Simulation summary

| Compound | Space group | System | Functional | Remark | Result |
|---|---|---|---|---|---|
| HfSTe | - | Sn at the Hf position (Sn_Hf) (12-fold site) in a sheet, 1 out of 12 | r2SCAN | doubtful | workfunction 5.14 eV |
| trigonal Ga7AlTe2Se6 | P3m1, no. 156 | In at the Ga position (In_Ga) (site 3 of 7), 1 out of 28 | PBEsol+D3 | - | calculated largest spacing between adjacent energy levels near the Fermi level 0.651 eV; calculated energy gap between occupied and unoccupied states 0.651 eV |
| monoclinic Ag2CdSnTe3Se | Cm, no. 8 | - | PBEsol | - | reflectance at 589 nm 28.66 %; refractive index at a wavelength of 589 nm 3.086; k at 589 nm 0.779; refractive index at a wavelength of 193 nm 1.377; k at 193 nm 2.085 |
| tetragonal tantalum tungsten oxide (Ta2WO6) | P4_2/mnm, no. 136 | (001)-oriented surface, 16.9 Å thick | r2SCAN | - | workfunction 3.68 eV |
| hexagonal titanium indium tin carbide (Ti4InSnC2) | P-6m2, no. 187 | Zn at the In position (Zn_In), 1 out of 4 | PBEsol | doubtful | substitution energy 0.49 eV |
| SrCa2YPt | P4/mmm | neutral Y vacancy, 30-atom cell | HSE06 | - | N(E) within ~0.4 eV of E_F 0.681 states/eV per atom |
| Tl2MnCl2Br4 | I4/mmm | (101) surface, 5.7 Å film | SevenNet-0 (machine-learned potential) | - | surface formation energy 0.01 J/m^2 |
| tetragonal Ir-Au-Zn compound Ir2AuZn3 | P4/mmm, no. 123 | In at the Zn position (In_Zn) (next to 4 Au, 4 Ir and 6 Zn), 1 out of 12 | optB86b-vdW | doubtful: it includes the strain energy of another functional's geometry | substitution energy 0.45 eV |
| B20 NiSi | P2_13, no. 198 | Mg at the Si position (Mg_Si), 1 out of 16 | r2SCAN | - | unit cell dimension a 4.477 Å; avg. dopant–NN distance (7 neighbors) 2.524 Å; volume change per atom 0.821 % |
| majindeite (Mg2Mo3O8) | - | Fe at the Mg position (Fe_Mg) (4-fold site), 1 out of 4 | r2SCAN | doubtful: this method may have relaxed the cell to another structure than the given one | substitution energy 3.30 eV |
| trigonal Pb2SnSTe2 | P-3m1, no. 164 | - | AM05 | - | calculated largest spacing between adjacent energy levels near the Fermi level 0.285 eV; calculated energy gap between occupied and unoccupied states 0.285 eV |
| tetragonal calcium rhodium germanide (CaRh2Ge2) | P4/nmm, no. 129 | (100)-oriented surface, 8.4 Å thick | SOGGA | - | N(E) within ~0.2 eV of E_F 0.428 states/eV per atom |